Computed values

Within r²SCAN+rVV10, AlInSe3 (space group P61) is found to have a ΔE_f of -0.85 eV atom⁻¹.
Within HSE, Al2Mo3C (space group P4132) is found to have a ΔE_f of -0.18 eV atom⁻¹.
HfBa4O6 (space group R-3c) was studied in GGA-PBEsol, where its ΔE_f equals -2.94 eV atom⁻¹.
Within revTPSS, Ni7In2GaN2 (space group Amm2) is found to have a ΔE_f of -0.12 eV atom⁻¹.
Within r²SCAN+rVV10, neodymium digermanate (Nd2Ge2O7) (space group Fd-3m) is found to have a ΔE_f of -2.77 eV atom⁻¹.
HfBiBaKO6 (space group F-43m) was studied in r²SCAN, where its ΔE_f equals -2.47 eV atom⁻¹.
Within r²SCAN+rVV10, Be3ZnSe4 (space group Pmn21) is found to have a ΔE_f of -0.90 eV atom⁻¹.
Within r²SCAN, Sn3Zr2Hf4N4 (space group P3m1) is found to have a ΔE_f of -1.27 eV atom⁻¹.
Pt2NiMo3 (space group P21/m) was studied in r²SCAN, where its ΔE_f equals -0.23 eV atom⁻¹.
Within r²SCAN+rVV10, NaMo8Sb (space group P4/nmm) is found to have a ΔE_f of -0.01 eV atom⁻¹.
Hf2CN (space group Fd-3m) was studied in r²SCAN, where its ΔE_f equals -1.56 eV atom⁻¹.
Hf2Mn3N5 (space group R-3m) was studied in r²SCAN, where its ΔE_f equals -1.12 eV atom⁻¹.